Computed values

Cl₅CoCsPb (C2/c) by r2SCAN+U+rVV10 => hole mass (along c) 0.76 m_e, hole mass (along b) 5.2 m_e, hole mass (normal to the bc plane) 13 m_e
C₅H₁₅NO₇P₂ (P1̄) by r2SCAN+rVV10 => elastic constant (C24) 1.9 GPa, elastic constant (C25) -1.0 GPa, elastic constant (C26) -2.7 GPa, elastic constant (C34) -3.1 GPa, elastic constant (C35) -0.8 GPa, elastic constant (C36) 2.3 GPa